First-principles data

cubic LaAlO3(110)/rhombohedral CsICl2(01-12) heterointerface / r2SCAN+rVV10 with HSE06 band edges / VBO (LaAlO3 − CsICl2) -0.305 eV / CBO (LaAlO3 − CsICl2) 1.36 eV
F-43m TiPtGe(100) on Fm-3m Ba2MgWO6(100), fit 2 / r2SCAN+rVV10 with HSE06 band edges / VBO (TiPtGe − Ba2MgWO6) 2.69 eV / CBO (TiPtGe − Ba2MgWO6) -0.0928 eV
monoclinic La2Si2O7(001)/rhombohedral CaCN2(01-12) heterointerface / r2SCAN+rVV10 with HSE06 band edges / VBO (La2Si2O7 − CaCN2) -1.78 eV / CBO (La2Si2O7 − CaCN2) 0.319 eV
cubic BaF2(111)/rock-salt MgO(100) heterointerface, lattice match 2 / r2SCAN+rVV10 with HSE06 band edges / VBO (BaF2 − MgO) -3.52 eV / CBO (BaF2 − MgO) -1.37 eV
cubic Mg2Sn(111)/TiO2(101) [P4_2/mnm] heterointerface / r2SCAN+rVV10 with HSE06 band edges / VBO (Mg2Sn − TiO2) 3.22 eV / CBO (Mg2Sn − TiO2) -0.111 eV
ferroelectric orthorhombic HfO2(210)/orthorhombic SiSe2(100) heterointerface / r2SCAN+rVV10 with HSE06 band edges / VBO (HfO2 − SiSe2) -1.16 eV / CBO (HfO2 − SiSe2) 2.22 eV
hexagonal MoS2(0001)/monoclinic Y2Si2O7(110) heterointerface / r2SCAN+rVV10 with HSE06 band edges / VBO (MoS2 − Y2Si2O7) 2.01 eV / CBO (MoS2 − Y2Si2O7) -3.16 eV
rhombohedral MoS2(0001)/tetragonal PdSe(001) heterointerface / r2SCAN+rVV10 with HSE06 band edges / VBO (MoS2 − PdSe) -0.308 eV / CBO (MoS2 − PdSe) 0.194 eV
cubic ZrO2(111)/SnSe(100) [Pnma] heterointerface / r2SCAN+rVV10 with HSE06 band edges / VBO (ZrO2 − SnSe) -3.10 eV / CBO (ZrO2 − SnSe) 0.912 eV
tetragonal AgYTe2(101)/cubic InP(111)A heterointerface, lattice match 3 / r2SCAN+rVV10 with HSE06 band edges / VBO (AgYTe2 − InP) 0.534 eV / CBO (AgYTe2 − InP) 0.589 eV
F-43m GaP(110) on I-42d CuGaS2(110) / r2SCAN+rVV10 with HSE06 band edges / VBO (GaP − CuGaS2) 0.274 eV / CBO (GaP − CuGaS2) 0.303 eV
Fm-3m NaBr(100) on Pm-3m CsPbBr3(100) / r2SCAN+rVV10 with HSE06 band edges / VBO (NaBr − CsPbBr3) -2.09 eV / CBO (NaBr − CsPbBr3) 2.23 eV
orthorhombic OsAs2(001)/tetragonal CuInS2(101) heterointerface / r2SCAN+rVV10 with HSE06 band edges / VBO (OsAs2 − CuInS2) 0.193 eV / CBO (OsAs2 − CuInS2) 0.259 eV
Fm-3m ThO2(110) on Cmc21 ZrGeTe4(010) / r2SCAN+rVV10 with HSE06 band edges / VBO (ThO2 − ZrGeTe4) -1.46 eV / CBO (ThO2 − ZrGeTe4) 3.93 eV
hexagonal BaAgP(0001)/rhombohedral InSe(0001) heterointerface / r2SCAN+rVV10 with HSE06 band edges / VBO (BaAgP − InSe) 1.79 eV / CBO (BaAgP − InSe) 1.40 eV
orthorhombic SrBi2Ta2O9(100)/tetragonal BaTiO3(100) heterointerface / r2SCAN+rVV10 with HSE06 band edges / VBO (SrBi2Ta2O9 − BaTiO3) 0.384 eV / CBO (SrBi2Ta2O9 − BaTiO3) 0.835 eV
hexagonal ZnO(11-20)/monoclinic Y2MoO6(100) heterointerface / r2SCAN+rVV10 with HSE06 band edges / VBO (ZnO − Y2MoO6) 0.151 eV / CBO (ZnO − Y2MoO6) -0.658 eV
cubic GaAs(110)/rock-salt TmN(100) heterointerface / r2SCAN+rVV10 with HSE06 band edges (remark: 4f levels left out) / VBO (GaAs − TmN) 0.190 eV / CBO (GaAs − TmN) 0.561 eV
cubic ZrOS(110)/tetragonal InGaAs2(112) [zincblende (110)] heterointerface / r2SCAN+rVV10 with HSE06 band edges / VBO (ZrOS − InGaAs2) -2.14 eV / CBO (ZrOS − InGaAs2) 0.784 eV
cubic Cs2SnCl6(110)/cubic PbSe(110) heterointerface / r2SCAN+rVV10 with HSE06 band edges / VBO (Cs2SnCl6 − PbSe) -3.65 eV / CBO (Cs2SnCl6 − PbSe) -0.0412 eV
rhombohedral CaPdF6(10-11)/β-Lu2Si2O7(110) heterointerface / r2SCAN+rVV10 with HSE06 band edges / VBO (CaPdF6 − Lu2Si2O7) -1.98 eV / CBO (CaPdF6 − Lu2Si2O7) -4.27 eV
orthorhombic BaSiO3(001)/hexagonal K3P(10-11) heterointerface / r2SCAN+rVV10 with HSE06 band edges / VBO (BaSiO3 − K3P) -3.95 eV / CBO (BaSiO3 − K3P) 1.64 eV
PbFCl-type LaSF(001)/cubic InP(100) heterointerface, lattice match 2 / r2SCAN+rVV10 with HSE06 band edges / VBO (LaSF − InP) -1.78 eV / CBO (LaSF − InP) -0.804 eV
cubic ZnFe2O4(100)/tetragonal AgAlS2(101) heterointerface / r2SCAN+rVV10 with HSE06 band edges / VBO (ZnFe2O4 − AgAlS2) -1.03 eV / CBO (ZnFe2O4 − AgAlS2) -1.33 eV
I-42m Cu2CdSiTe4(001) on I-42m Cu2HgSiTe4(001) / r2SCAN+rVV10 with HSE06 band edges / VBO (Cu2CdSiTe4 − Cu2HgSiTe4) -0.0678 eV / CBO (Cu2CdSiTe4 − Cu2HgSiTe4) 0.378 eV
trigonal GeO2(10-10)/orthorhombic Sr3P4(010) heterointerface / r2SCAN+rVV10 with HSE06 band edges / VBO (GeO2 − Sr3P4) -2.78 eV / CBO (GeO2 − Sr3P4) 1.15 eV
P63/mmc LaSeF(10-10) on Fm-3m CsF(100) / r2SCAN+rVV10 with HSE06 band edges / VBO (LaSeF − CsF) 3.18 eV / CBO (LaSeF − CsF) -1.72 eV
orthorhombic PbO(100)/tetragonal SnO2(100) heterointerface, lattice match 2 / r2SCAN+rVV10 with HSE06 band edges / VBO (PbO − SnO2) 2.60 eV / CBO (PbO − SnO2) 2.65 eV
cubic GaAs(100)/rock-salt NiO(100) heterointerface / r2SCAN+rVV10 with HSE06 band edges / VBO (GaAs − NiO) 1.84 eV / CBO (GaAs − NiO) -1.48 eV
cubic BAs(111)B/trigonal Pr2O2S(0001) heterointerface / r2SCAN+rVV10 with HSE06 band edges (remark: 4f levels left out) / VBO (BAs − Pr2O2S) 2.58 eV / CBO (BAs − Pr2O2S) 0.454 eV
monoclinic SrGeO3(100)/tetragonal BiOF(001) heterointerface, lattice match 2 / r2SCAN+rVV10 with HSE06 band edges / VBO (SrGeO3 − BiOF) -0.356 eV / CBO (SrGeO3 − BiOF) 0.709 eV
HfO2(011) [Pbca]/trigonal SiO2(10-10) heterointerface, lattice match 2 / r2SCAN+rVV10 with HSE06 band edges / VBO (HfO2 − SiO2) 0.462 eV / CBO (HfO2 − SiO2) -1.39 eV